DFT results

## the reaction CCHC(C)O* → CCHCC* + O* on Ru(10-11)
rev-vdW-DF2 results
remark: this method missed its lab check
E<sub>TS</sub> − E<sub>IS</sub>, with the adsorbed reactant as initial state: 1.14 eV

## the reaction MoH2Cp2* → MoH2(cyclo[CCHCHCHCH])(Cp)* + H* on Si-terminated tetragonal MoSi2(112) precovered with 15.7 Si per nm², 1.65 nm² cell
optB88-vdW//rev-vdW-DF2 results
remark: the same calculation in rev-vdW-DF2 missed its lab check on clean surfaces' barriers; the surface itself rearranges; the layer rearranges into a lower form than its reference; an adsorbed state may be short-lived; the barrier may be far too high, as the path may not begin at the reactant's lowest pose; the search may have missed a lower arrangement of the layer; the layer is metastable
E<sub>TS</sub> − E<sub>IS</sub>, with the adsorbed reactant as initial state: 2.59 eV

## decomposition of surface-bound Ti(C<sub>2</sub>H<sub>5</sub>)F<sub>3</sub> to surface-bound TiF<sub>3</sub> and C<sub>2</sub>H<sub>5</sub> on aluminum-terminated Al<sub>3</sub>Ti(110)
rev-vdW-DF2 results
remark: this method missed its lab check
E<sub>TS</sub> − E<sub>IS</sub>, with the adsorbed reactant as initial state: 0.98 eV

## Al(N(CH<sub>3</sub>)<sub>2</sub>)(CH<sub>3</sub>)(ad) dissociation to Al(N(CH<sub>3</sub>)<sub>2</sub>)(ad) + CH<sub>3</sub>(ad) over Al<sub>3</sub>Ta(110) with Al termination
optB88-vdW//rev-vdW-DF2 results
remark: the same calculation in rev-vdW-DF2 missed its lab check
E<sub>TS</sub> − E<sub>IS</sub>, with the adsorbed reactant as initial state: 1.09 eV